Simulation summary

Task: estimate the r2SCAN+rVV10 result for an MFM capacitor at V = 0 (film: Pca21 Hf0.5Zr0.5O2 (001), both electrodes: IrO2 (100) with O termination) (8 cation planes thick, ordered alloy, rutile IrO2 strained to fit the film, abrupt single-domain model, polarization counted from cubic fluorite, with 1/2 O removed and 1/2 F added for each outermost cation at its top interface, polarized toward the top interface, at the interface that the polarization points toward) (remark: not checked against measurements; an electrode reconstructed; the film became distorted at an interface; the film reconstructed here).
Answer: areal density of Zr(film)–O(electrode) contacts 7.6 per nm², closest Zr(film)···O(electrode) contact 1.98 angstrom, average Zr(film)–O(electrode) contact distance 2.20 angstrom, areal density of F(film)–Ir(electrode) contacts 2.5 per nm², closest F(film)···Ir(electrode) contact 2.03 angstrom and average F(film)–Ir(electrode) contact distance 2.12 angstrom